First-principles data

a-Al₂O₃ (7.2 OH/nm²), reaction O-H* + Hf(NMe2)4 → O-Hf(NMe2)3* + HNMe2 (Hf(NMe2)4 = tetrakis(dimethylamido)hafnium) at a full inhibitor layer of butylphosphonic acid (bound by BuPO3H2 + OH* → PC4H10O3* + H2O; 5.4 per nm²), 1.11 nm² cell, gas at 10 Pa by transition-state theory on rev-vdW-DF2//r2SCAN+rVV10 (remark: not checked against measurements; from a constrained structure, not a true saddle; one patch of a glass that a learned potential made; the reference layer relaxed to a lower form; the slab has a lower form; with estimated vibrations) => log10 of the surface reaction rate constant relative to the adsorbed state, k in s⁻¹, T = 250 °C -133.4
clean Mo(110), reaction [C4H9O3P]H* + HfCl4 → [C4H9O3P]HfCl3* + HCl at a full inhibitor layer of butylphosphonic acid (bound by BuPO3H2 → PC4H10O3* + ½ H2; 5.9 per nm²), 1.54 nm² cell, gas at 10 Pa by transition-state theory on rev-vdW-DF2//r2SCAN+rVV10 (remark: not checked against measurements; from a constrained structure, not a true saddle; with estimated vibrations) => log10 of the surface reaction rate constant relative to the adsorbed state, k in s⁻¹, T = 250 °C -32.0
a-Si₃N₄ with 4.3 NH₂/nm² and 4.3 NH/nm², reaction nPrCOOH → C4H7O2* + H* (by O-H scission, opening one of the surface's Si-N bonds; nPrCOOH = butanoic acid), 1.16 nm² cell, gas at 10 Pa by transition-state theory on ωB97M-V//r2SCAN+rVV10 (remark: r2SCAN+rVV10 missed its lab check on sticking probabilities; its edge-sharing tetrahedra may be unusually reactive; one patch of a glass that a learned potential made; the slab has a lower form; with estimated vibrations) => log10 of the surface reaction rate constant relative to the adsorbed state, k in s⁻¹, T = 250 °C 9.0
clean W(110), reaction HfI4 → HfI3* + I* at a full inhibitor layer of butylphosphonic acid (bound by BuPO3H2 → PC4H10O3* + ½ H2; 5.4 per nm²), 1.48 nm² cell, gas at 10 Pa by transition-state theory on rev-vdW-DF2//r2SCAN+rVV10 (remark: not checked against measurements; from a constrained structure, not a true saddle; with estimated vibrations) => log10 of the surface reaction rate constant relative to the adsorbed state, k in s⁻¹, T = 250 °C -68.2
clean Co(0001), reaction HfCp(NMe2)3 → Hf(NMe2)3* + C5H5* (HfCp(NMe2)3 = (cyclopentadienyl)tris(dimethylamido)hafnium), 0.84 nm² cell, gas at 10 Pa by transition-state theory on optB88-vdW//r2SCAN+rVV10 (remark: r2SCAN+rVV10 missed its lab check on sticking probabilities; crowded by its periodic images; from a constrained structure, not a true saddle; with estimated vibrations) => log10 of the surface reaction rate constant relative to the adsorbed state, k in s⁻¹, T = 250 °C 11.5
2×1-reconstructed Si(100) with both atoms of each dimer terminated by one H apiece, reaction Mo(NMe2)4 → Mo(NMe2)3* + NMe2* (opening one of the surface's Si-Si bonds; Mo(NMe2)4 = tetrakis(dimethylamido)molybdenum), 1.18 nm² cell, gas at 10 Pa by transition-state theory on optB88-vdW//r2SCAN+rVV10 (remark: r2SCAN+rVV10 missed its lab check on sticking probabilities; a higher saddle may lie on the way; a structure isn't fully relaxed; an electron probably moves on adsorption; an unconfirmed saddle; with estimated vibrations) => log10 of the surface reaction rate constant relative to the adsorbed state, k in s⁻¹, T = 250 °C 3.3
clean TiN (100) facet, reaction Mo(MeCp)(CO)2(NO) → Mo(MeCp)(CO)2(NO)* (between the inhibitors; Mo(MeCp)(CO)2(NO) = dicarbonyl(methylcyclopentadienyl)(nitrosyl)molybdenum) at a full inhibitor layer of bis(dimethylamino)dimethylsilane (bound by SiMe2(NMe2)2 → SiC4H12N* + C2H6N*; 1.1 per nm²), 1.78 nm² cell, gas at 10 Pa by transition-state theory on rev-vdW-DF2//r2SCAN+rVV10 (remark: not checked against measurements; from a constrained structure, not a true saddle; its electronic state is in doubt; the top may be a constrained point on the way into the layer; with estimated vibrations) => log10 of the surface reaction rate constant relative to the adsorbed state, k in s⁻¹, T = 250 °C 3.9
a-HfO₂ (6.7 OH/nm²), reaction O-[C5H13O2Si]* + HfCp(NMe2)3 → O-Hf(C5H5)(NMe2)2* + [C5H13O2Si]NMe2* (HfCp(NMe2)3 = (cyclopentadienyl)tris(dimethylamido)hafnium) at a full inhibitor layer of trimethoxy(propyl)silane (bound by Si(nPr)(OMe)3 + H* → SiC5H13O2* + CH4O; 2.5 per nm²), less one molecule per cell,, 1.19 nm² cell, gas at 10 Pa by transition-state theory on optB88-vdW//r2SCAN+rVV10 (remark: not checked against measurements; a higher saddle may lie on the way; an unconfirmed saddle; one patch of a glass that a learned potential made; with estimated vibrations) => log10 of the surface reaction rate constant relative to the adsorbed state, k in s⁻¹, T = 250 °C -9.9
clean Cu(111), reaction [C2H5S]* + Ru(EtCp)2 → EtCp* + [C2H5S]Ru(EtCp) (Ru(EtCp)2 = bis(ethylcyclopentadienyl)ruthenium) at a full inhibitor layer of ethanethiol (bound by EtSH → C2H5S* + ½ H2; 6.1 per nm²), less one molecule per cell,, 1.48 nm² cell, gas at 10 Pa by transition-state theory on rev-vdW-DF2//r2SCAN+rVV10 (remark: not checked against measurements; a lower path may exist; from a constrained structure, not a true saddle; with estimated vibrations) => log10 of the surface reaction rate constant relative to the adsorbed state, k in s⁻¹, T = 250 °C -25.0
clean Ru(0001), reaction Ru(tmm)(CO)3 → C7H5O3Ru* + H* (by C-H scission; Ru(tmm)(CO)3 = tricarbonyl(trimethylenemethane)ruthenium) at a full inhibitor layer of butylphosphonic acid (bound by BuPO3H2 → PC4H10O3* + ½ H2; 5.7 per nm²), 1.57 nm² cell, gas at 10 Pa by transition-state theory on rev-vdW-DF2//r2SCAN+rVV10 (remark: not checked against measurements; a surface atom is drawn up, over an unknown barrier; from a constrained structure, not a true saddle; its electronic state is in doubt; the reference layer relaxed to a lower form; with estimated vibrations) => log10 of the surface reaction rate constant relative to the adsorbed state, k in s⁻¹, T = 250 °C -67.3
hydroxylated (1̄11) surface of monoclinic ZrO₂, with 4.5 bridging OH groups per nm², reaction MoCl5 → MoCl4* + Cl* at a full inhibitor layer of aniline (bound by aniline + OH* → C6H6N* + H2O; 2.3 per nm²), 1.33 nm² cell, gas at 10 Pa by transition-state theory on rev-vdW-DF2//r2SCAN+rVV10 (remark: not checked against measurements; an unconfirmed saddle; other bonds change too; with estimated vibrations) => log10 of the surface reaction rate constant relative to the adsorbed state, k in s⁻¹, T = 400 °C 12.7
SiOCH, modeled as methylated amorphous SiO₂ with 2.8 Si-CH₃ and 1.4 OH per nm², reaction RuCpEt(CO)2 → Ru(C5H5)Et(CO)* + CO (RuCpEt(CO)2 = dicarbonyl(cyclopentadienyl)(ethyl)ruthenium) at a full inhibitor layer of (dimethylamino)trimethylsilane (bound by SiMe3(NMe2) + H* → SiC3H9* + C2H7N; 0.7 per nm²), 1.45 nm² cell, gas at 10 Pa by transition-state theory on optB88-vdW//r2SCAN+rVV10 (remark: not checked against measurements; an unconfirmed saddle; one patch of a glass that a learned potential made; the slab may have a lower form; with estimated vibrations) => log10 of the surface reaction rate constant relative to the adsorbed state, k in s⁻¹, T = 250 °C -9.0